DFT results

Formula; System; Theory; Remark; Energy difference from the wurtzite phase, E − E_wurtzite [meV per formula unit]
zinc blende GaN with Sc on 50% of the cation sites; stress-free, one quasi-random Ga24Sc24N48 cell; r2SCAN+rVV10; not checked against measurements; 57.9
Al-doped layered hexagonal Ga₀.₇₅Sc₀.₂₅N (8.33% of cation sites, layers held flat); relaxed lattice parameters and positions (zero stress), one Ga₃₂Sc₁₂Al₄N₄₈ SQS, no configurational averaging; r2SCAN+rVV10; not checked against measurements; 253.9
zinc-blende-type AlN alloyed with Zn and Mo at cation fractions of 6.25% and 2.08%, respectively; relaxed lattice parameters and positions (zero stress), one Al₄₄Zn₃MoN₄₈ SQS, no configurational averaging; LDA; not checked against measurements; 26.1
B-doped layered hexagonal GaN (20.8% of cation sites, layers held flat); relaxed lattice parameters and positions (zero stress), one Ga₃₈B₁₀N₄₈ SQS, no configurational averaging; HSE06 on r2SCAN+rVV10 geometries; not checked against measurements; 392.2
Zn-Hf co-doped h-BN-like GaN (8.33% Zn, 8.33% Hf of cation sites), constrained to be planar; relaxed lattice parameters and positions (zero stress), one Ga₄₀Zn₄Hf₄N₄₈ SQS, no configurational averaging; LDA; not checked against measurements; 358.0
Zr-substituted GaN in the rocksalt structure (cation-site occupancy: 18.8% Zr, 6.25% compensating vacancies); relaxed lattice parameters and positions (zero stress), one Ga₃₆Zr₉N₄₈ SQS, no configurational averaging; LDA; the same calculation in r2SCAN+rVV10 missed its lab check; 404.8
rs-GaN with 8.33 cation% Ca and 8.33 cation% Hf; relaxed lattice parameters and positions (zero stress), one Ga₄₀Ca₄Hf₄N₄₈ SQS, no configurational averaging; HSE06 on r2SCAN+rVV10 geometries; the same calculation in r2SCAN+rVV10 missed its lab check; 663.3
Cd-doped layered hexagonal ZnO (50% of cation sites, layers held flat); relaxed lattice parameters and positions (zero stress), one Zn₂₄Cd₂₄O₄₈ SQS, no configurational averaging; PBEsol; not checked against measurements; 72.9
rs-AlN with 8.33 cation% Er; relaxed lattice parameters and positions (zero stress), one Al₄₄Er₄N₄₈ SQS, no configurational averaging; HSE06 on r2SCAN+rVV10 geometries; the same calculation in r2SCAN+rVV10 missed its lab check; 329.8
Zn-Si co-doped h-BN-like Al₀.₇₅Sc₀.₂₅N (2.08% Zn, 2.08% Si of cation sites), constrained to be planar; relaxed lattice parameters and positions (zero stress), one Al₃₄Sc₁₂SiZnN₄₈ SQS, no configurational averaging; PBEsol; not checked against measurements; 84.5
zinc-blende-type AlN alloyed with Mg and Hf at cation fractions of 8.33% and 8.33%, respectively; relaxed lattice parameters and positions (zero stress), one Al₄₀Mg₄Hf₄N₄₈ SQS, no configurational averaging; LDA; not checked against measurements; 51.0
zinc blende GaN with Gd on 41.7% of the cation sites; stress-free, one quasi-random Ga28Gd20N48 cell; r2SCAN; not checked against measurements; 70.1
rs-AlN with 8.33 cation% B; relaxed lattice parameters and positions (zero stress), one Al₄₄B₄N₄₈ SQS, no configurational averaging; PBEsol; the same calculation in r2SCAN+rVV10 missed its lab check; 310.9
layered hexagonal (held flat) Al0.75Sc0.25N with Be on 6.25% of the cation sites and compensating vacancies on 2.08% of the N sites; stress-free, one quasi-random Al33Sc12Be3N47 cell; HSE06 on r2SCAN+rVV10 geometries; not checked against measurements; 119.8
co-substituted layered hexagonal AlN (no buckling allowed) with Zn at a cation fraction of 8.33% and O at an anion fraction of 8.33%; relaxed lattice parameters and positions (zero stress), one Al₄₄Zn₄N₄₄O₄ SQS, no configurational averaging; r2SCAN; not checked against measurements; 234.4
layered hexagonal (held flat) GaN with Nd on 4.17% of the cation sites; stress-free, one quasi-random Ga46Nd2N48 cell; HSE06 on r2SCAN+rVV10 geometries; not checked against measurements; 464.3
zinc blende Ga0.75Sc0.25N with Al on 50% of the cation sites; stress-free, one quasi-random Al24Sc12Ga12N48 cell; HSE06 on r2SCAN+rVV10 geometries; not checked against measurements; 80.5
rocksalt-phase GaN, O on 12.5% of anion sites, compensating cation vacancies on 4.17% of cation sites; supercell of Ga₄₆N₄₂O₆, σ_ij = 0 for all components; r2SCAN; the same calculation in r2SCAN+rVV10 missed its lab check; 811.7
rock salt GaN with Si on 6.25% of the cation sites and compensating vacancies on 2.08% of the cation sites; stress-free, one quasi-random Ga44Si3N48 cell; r2SCAN+rVV10; this method missed its lab check; 835.7
layered hexagonal (held flat) Ga0.75Sc0.25N with Gd on 8.33% of the cation sites; stress-free, one quasi-random Ga32Sc12Gd4N48 cell; r2SCAN+rVV10; not checked against measurements; 229.7
rs-GaN with 16.7 cation% Mg and 8.33 cation% Nb; relaxed lattice parameters and positions (zero stress), one Ga₃₆Mg₈Nb₄N₄₈ SQS, no configurational averaging; HSE06 on r2SCAN+rVV10 geometries; the same calculation in r2SCAN+rVV10 missed its lab check; 607.5
zinc blende GaN with Dy on 16.7% of the cation sites; stress-free, one quasi-random Ga40Dy8N48 cell; r2SCAN; not checked against measurements; 45.0
AlN in the zinc blende structure with zinc occupying 6.25% of the cation sites and compensating vacancies at 2.08% of the nitrogen sites; relaxed lattice parameters and positions (zero stress), one Al₄₅Zn₃N₄₇ SQS, no configurational averaging; r2SCAN; not checked against measurements; 28.7
zinc blende Al0.67Sc0.33N with B on 8.33% of the cation sites; stress-free, one quasi-random Al28Sc16B4N48 cell; HSE06 on r2SCAN+rVV10 geometries; not checked against measurements; 123.9